Simulation summary

- CuAlxIn1−xS2 (x = 0.875) (space group #122), randomly mixed alloy: HSE06 hybrid DFT calculated band gap with SOC 2.71 eV, calculated band gap bowing parameter 1.79 eV
- Ga2Sr3P4 (101) surface (space group #15), Ga termination above P: r2SCAN meta-GGA Δz of surface Ga (positive away from the slab center) -0.69 Å
- tin(II) sulfide (space group #186): r2SCAN+rVV10 calculated monolayer band gap 2.64 eV, calculated minimum vertical band gap of the free-standing layer 2.95 eV
- InTe (space group R-3m), O on Te's site, in the growth that favours it most: r2SCAN+rVV10 with HSE06 band edges defect formation energy E^f for a mid-gap Fermi level 1.21 eV